Sr4OCl6 in P63mc / r²SCAN and r²SCAN+rVV10 / largest linear electro-optic coefficient: 0.48 pm/V / max. electro-optic FOM (n³r): 2.42 pm/V / maximum electro-optic figure of merit n³r/ε (ε along the field): 0.32 pm/V